DFT results

RuReLaSi<sub>2</sub> (space group I-4m2) was studied in r2SCAN, where its net magnetic moment μ equals 0.00 Bohr magnetons per atom. LuLa<sub>3</sub>Se<sub>6</sub> (space group Pnnm) was studied in r²SCAN+rVV10, where its net magnetic moment μ equals 0.00 Bohr magnetons per atom.